First-principles data

Formula	Case	Theory	Remark	Result
α-cristobalite SiO2(101) slab terminated by 2.4 Me3SiO and 2.4 OH groups per nm² of surface	N atom (in a molecule with no bond to the surface; bonded to 2 C; accepting an H bond from O) of intact adsorbed imidazole, adsorbate coverage of 0.61 per nm²	HSE06 ΔSCF on r²SCAN+rVV10 geometries	not checked against measurements; one of several forms of this termination	core-level N 1s binding-energy shift (relative to N bonded to 2 C in gaseous imidazole) -0.44 eV
Al at the Ir(111)/TaN(0001) coincidence interface with N-terminated WC-type TaN	solute coverage 1 atom per 1.02 nm², 16:13 coincidence cell, 13.9° rotation, TaN strained 2.7% and 2.7%	GGA-PBEsol	the same calculation in r2SCAN missed its lab check; an idealized interface, with no sites tried inside the TaN; the fracture surfaces are metastable	Rice-Wang change in the work of separation per solute atom (negative if embrittling) (solute on the Ir fracture surface) 0.10 eV